Relaxed structures from a DFT study of these cases:
- a layer of atomic O on the Al-terminated NiAl(100) surface; 10.6 O atoms/nm²
- subsurface interstitial O under the Al-terminated NiAl(100) surface
- inward diffusion of O at the Al-terminated NiAl(100) surface
- outward diffusion of O at the Al-terminated NiAl(100) surface
- the transition state for diffusion of O into the Al-terminated NiAl(100) surface

They can include metastable forms, forms that only their symmetry keeps from distorting, and reference structures, such as a clean host or a free molecule. Many lattices were held, and may come from another functional. Learned potentials proposed many of the starting structures, and made any amorphous part.

A slab (40 Al, 32 Ni and 7 O atoms), relaxed in rev-vdW-DF2 with the first 24 atoms held:
79
Lattice="8.1419 0 0 0 8.1419 0 0 0 25" pbc="T T F"
Al 2.035 0 5.5
Al 6.106 0 5.5
Al 0 2.035 5.5
Al 4.071 2.035 5.5
Al 2.035 4.071 5.5
Al 6.106 4.071 5.5
Al 0 6.106 5.5
Al 4.071 6.106 5.5
Ni 0 0 6.939
Ni 4.071 0 6.939
Ni 2.035 2.035 6.939
Ni 6.106 2.035 6.939
Ni 0 4.071 6.939
Ni 4.071 4.071 6.939
Ni 2.035 6.106 6.939
Ni 6.106 6.106 6.939
Al 2.035 0 8.379
Al 6.106 0 8.379
Al 0 2.035 8.379
Al 4.071 2.035 8.379
Al 2.035 4.071 8.379
Al 6.106 4.071 8.379
Al 0 6.106 8.379
Al 4.071 6.106 8.379
Ni 6.107 2.032 9.822
Ni 8.136 4.089 9.848
Ni 2.036 6.11 9.84
Ni 6.105 6.108 9.843
Ni 4.078 8.125 9.85
Ni 8.138 8.132 9.829
Ni 2.036 2.036 9.852
Ni 4.074 4.08 9.858
Al 8.107 2.04 11.247
Al 4.104 2.025 11.258
Al 2.033 4.111 11.278
Al 6.105 4.071 11.276
Al 4.074 6.104 11.285
Al 8.141 6.115 11.278
Al 2.04 8.11 11.274
Al 6.11 8.14 11.274
Ni 2.022 2.032 12.45
Ni 0.001 0.022 12.746
Ni 6.126 2.013 12.682
Ni 4.063 4.022 12.74
Ni 0 4.069 12.743
Ni 2.019 6.136 12.701
Ni 6.126 6.127 12.693
Ni 4.087 0.022 12.77
Al 6.125 4.058 14.124
Al 4.078 6.102 14.092
Al 6.169 0.019 14.209
Al 4.055 2.011 14.247
Al 8.136 6.131 14.162
Al 1.987 0.044 14.342
Al 8.137 2.045 14.258
Al 1.985 3.968 14.28
O 1.955 1.994 14.444
Ni 4.099 4.175 15.406
Ni 2.034 6.045 15.492
Ni 4.114 7.973 15.501
Ni 8.036 4.229 15.594
Ni 6.075 6.088 15.564
Ni 8.134 7.837 15.876
Ni 7.614 1.968 16.542
Ni 4.077 1.936 16.634
Al 5.821 3.508 16.872
Al 5.998 0.362 17.001
Al 1.685 1.529 17.442
Al 2.862 4.18 17.358
Al 1.244 6.775 17.728
Al 3.739 7.424 17.827
Al 6.511 5.996 17.985
Al 8.137 3.95 18.06
O 2.86 5.836 18.082
O 2.167 0.075 18.421
O 1.636 3.211 18.351
O 6.299 4.253 18.462
O 5.446 7.359 18.471
O 0.078 5.763 18.584
